Calculated properties

Q: What does TASK give for an O vacancy with added N near the interface of orthorhombic Hf0.5Zr0.5O2(100) on amorphous SiO2 (within orthorhombic-phase Hf$_{0.5}$Zr$_{0.5}$O$_{2}$ at a distance of 0.7 Å from interface 1) (remark: one site in one model; includes a wider rearrangement of the stack; its depth differs with its charge; the same calculation in HSE06 missed its lab check)?
A: The thermodynamic transition level (+4/+3) with respect to the valence band maximum of orthorhombic Hf$_{0.5}$Zr$_{0.5}$O$_{2}$ is 1.64 eV.